First-principles data

Compound; Space group; Case; Functional; Remark; Result
OH-covered monoclinic HfO₂(1̄11) (2.3 terminal OH nm⁻², 2.3 bridging OH nm⁻²); -; band of the Hf-O stretch of OH bonded to Hf (one mode per cell) at the reacting site before the step O-H* + Si2Cl6 → O-Si(SiCl3)Cl2* + HCl (SiCl3 = trichlorosilyl), simulation cell of 1.3 nm²; rev-vdW-DF2; "such values missed their lab check in r2SCAN+rVV10; less sure, as it couples to atoms that were held"; harm. freq. 517 cm^-1
reaction producing InCl₂(OOH)(H₂O) plus In(OH)₂(NH₂)(H₂O) from In(OH)₂(NHInCl₂(H₂O))(H₂O) and H₂O₂ in aqueous medium; -; undissociated species, c = 1 mol/L, pure H2O as implicit solvent only; ωB97M-V/SMD//B3LYP-D4; checked against only a few measurements; "ΔG at 25 °C 18.2 kJ mol⁻¹; ΔE_elec of reaction 38.2 kJ mol⁻¹"
adsorbate-free Co(0001); -; "C atom (in C5MoO5; bonded to O and Mo; one of 3 alike) of the adsorbed product of the step Mo(CO)6 → Mo(CO)5* + CO*, adsorbed at a surface density of 1.19 × 10¹⁴ per cm²"; PBEsol ΔSCF on r2SCAN+rVV10 geometries; "its lab check passed, but had no case like this; the product may have lower forms"; E_B(C 1s) (E_F = 0, calibrated to one experimental line) 285.83 eV
fifth transition state in the aqueous cleavage of the Si-N bond of Si(NH2)2(OH)-N(SiH3)2 (a cluster model of silicon nitride) by H3PO4 with H3O⁺; -; "3 further explicit waters, etchant at 1 mol/L, its parts already together, associative path; at this point: Si-N breaks"; B3LYP-D4/C-PCM; -; "silicon–nitrogen separation along the bond to the leaving group 2.814 Å; imaginary frequency (absolute value) 69 cm^-1"
reduced-density amorphous InGaZnO₄ (ρ = 4.75 g cm⁻³); -; "Zn atom (neighbours O at 1.92 and 1.94 Å; H at 1.53 Å; nearest metal Zn at 2.87 Å; 1.53 Å from the defect) at an O vacancy with one H 3.0 Å away (charge -1; as H on metal; the missing O was bonded to 2 In and 1 Zn; the metals nearest to the vacant site are In at 1.4 Å, In at 2.4 Å, Zn at 2.6 Å, Ga at 3.1 Å and In at 3.7 Å)"; r²SCAN; "such values missed their lab check; a learned potential made the glass; metals trap two of the electrons, and in HSE06 such forms are almost never as stable as charge +1"; "⁶⁷Zn quadrupole coupling constant (C_Q) 51.8 MHz; quadrupolar asymmetry parameter η_Q 0.63"
α-cristobalite SiO₂(101) surface with 4.9 single silanol groups per nm²; -; band of the torsion of OH bonded to Si (one mode per cell) at the reacting site after the step Hf-O-H* + ZnEt2 → Hf-O-ZnEt* + C2H6 (earlier: HfCl4 binds at O-H and loses Cl as HCl, then H2O replaces the grafted group's Cl with OH, releasing HCl (three times)), simulation cell of 1.6 nm²; r2SCAN+rVV10; "not checked against measurements; the product may have lower forms"; absolute IR intensity A per cell (E-field perpendicular to the surface) 32 km/mol
the aqueous equilibrium [Mn(H2O)6]³⁺ + C4H4O6²⁻ ⇌ [Mn(C4H4O6)(H2O)4]⁺ + 2 H2O; -; ligand, in any protonation state: L-tartrate; r2SCAN-D4/SMD//B3LYP-D4 with 12 explicit outer waters; "the same calculation in ωB97M-V/SMD missed its lab check; the method's mean absolute error on like measurements is 2.9 log units"; common logarithm of the equilibrium binding constant at 25 °C 11.2
freestanding ZrO₂ membrane with (111) faces and 6 cation layers, derived from the polar oIII polymorph (Pca2_1); -; polar axis c, with 1 × (OH⁻ added on the positive face and H⁺ added on the negative face), doped with 1 Ge for Zr per 46 Å² cell, dopants in the outermost cation layer at the polarization's negative face; PBEsol on r2SCAN+rVV10 geometries; "not checked against measurements; includes a lasting rearrangement of the host; sensitive to the arrangement of H"; E_vac offset change vs. undoped film (P+ face minus P− face) -0.19 eV
cubic In₂O₃; -; complex of the In vacancy and a F interstitial, 6-coordinate In site, mean In–O bond length 2.19 Å, spin-only moments 2 μB (charge 0) and 1 μB (charge -1); r²SCAN; "the same atoms are lower as another defect; one charge is never the lowest (negative U); the host also self-traps holes; such energies were too low in their lab check"; E_em^vert (h⁺ capture, initial q = -1) 0.43 eV
near-interface Ge_In in an a-HfO₂/a-In₃GaZn₂O₈ stack; -; 0.7 Å into the amorphous In3GaZn2O8 from interface 2, at a site bonded to 6 O, Fermi level at the VBM of amorphous In3GaZn2O8, against Ge and tetragonal In; HISS; "one site in one model; a hybrid's energy for a metal is a doubtful reference; not checked against measurements"; "ΔE_f, charge state +1 -2.44 eV; ΔE_f, charge state 0 1.98 eV; ΔE_f, charge state -1 5.31 eV"
β-Ga2O3; C2/m; Zn on Ga's site next to interstitial Li, in its lowest form at each charge; r²SCAN; "the supercell may bias an open shell's anisotropy; not checked against measurements"; "P_min (q = +2, E_F at VBM), lowest principal value of the elastic dipole tensor P_ij (P > 0 for expansion) 8.5 eV; middle eigenvalue of the elastic dipole tensor, charge state +2, E_F at the valence band maximum (positive for lattice expansion) 8.9 eV; largest principal value of the elastic dipole tensor in charge state +2 with the Fermi level at the VBM (positive for lattice expansion) 19.9 eV"
CH3CH(CH3)NCHCHNC(CH3)CH3 adsorbed on Al-terminated Ni2Al3(10-11); -; -; optB88-vdW//rev-vdW-DF2; the same calculation in rev-vdW-DF2 missed its lab check; energy of formation from CH₄(g), NH₃(g) and H₂(g) 4.51 eV